First-principles data

* Nb3Cr2Mo4 in P-3m1: optB86b-vdW calculated band gap 0.0 eV
* ordered LiGaSe1.5S0.5 in Fmm2, no. 42: PBEsol calculated band gap 1.6 eV